DFT results

compound  symmetry  case  method  remark  defect formation energy [eV]
ordered Ge0.5Si0.5O2  C222_1, No. 20  neutral v_O (site 2 of 2), 24 atoms per supercell, pure elements as reference  revTPSS  doubtful: it includes the strain energy of another functional's geometry  3.78
rocksalt LaSe  Fm-3m, No. 225  neutral v_Se, 32-atom supercell, Se-rich conditions  DFT-r2SCAN  -  4.96
InGa3S6  R3  neutral In-on-Ga antisite (site 3 of 3), 30-atom cell, from the pure elements  DFT (LDA)  doubtful: it includes the strain energy of another functional's geometry  -0.07
calcite CaCO3  R-3c, No. 167  neutral v_Ca, 40 atoms per supercell, pure elements as reference  r2SCAN+rVV10  doubtful: it includes the strain energy of another functional's geometry  11.04
GeSi3O8  C2/m  neutral O vacancy (site 1 of 3), 36-atom cell, from the pure elements  DFT-PBE  doubtful: it includes the strain energy of another functional's geometry  4.73
K3TaNb2O9  P4mm, No. 99  neutral v_K (site 1 of 3), 30 atoms per supercell, pure elements as reference  SevenNet-l3i5 (machine-learned potential)  -  4.04
Hg3Zn2SeTe4  Cm, No. 8  neutral Se_Hg (site 2 of 3), 30 atoms per supercell, pure elements as reference  DFT-PBE  doubtful: it includes the strain energy of another functional's geometry  1.27
ordered Sn0.25Ge0.75Se  Pm, No. 6  neutral v_Se (site 4 of 4), 32 atoms per supercell, pure elements as reference  vdW-DF-C09  doubtful: it includes the strain energy of another functional's geometry  2.43
Mo4S4SeTe3  Pm  neutral Se-on-Te antisite (site 3 of 3), 24-atom cell, from the pure elements  r2SCAN+D3(BJ)  -  -0.69
ordered Sn0.25Ge0.625Si0.125  P3m1, No. 156  neutral v_Ge (site 5 of 5), 32-atom supercell at -2.4% equibiaxial strain parallel to (0001), pure elements as reservoirs  SevenNet-0 (machine-learned potential)  -  0.58
BaPtSb  P-6m2  neutral Sb vacancy, 24-atom cell, from the pure elements  DFT-r2SCAN  -  3.00
Ge11Si4C  Pm, No. 6  neutral v_Ge (site 7 of 11), 32 atoms per supercell, pure elements as reference  DFT-PBEsol  doubtful: it includes the strain energy of another functional's geometry  2.28
Bi3SbSe2Te4  Cm, No. 8  neutral v_Se (site 1 of 2), 30 atoms per supercell, pure elements as reference  r2SCAN+D3(BJ)  -  1.81
hexagonal VB2  -  neutral Va_B, 24-atom supercell, B-rich conditions  PET-OMAD-S (machine-learned potential)  -  1.03
ordered WS0.5Se1.5  P3m1, No. 156  neutral v_S, 24 atoms per supercell, pure elements as reference  PBE+D3(BJ)  -  3.79
MgZnSn2O6  R3, No. 146  neutral v_Zn, 40 atoms per supercell, pure elements as reference  DFT-PBEsol  -  6.40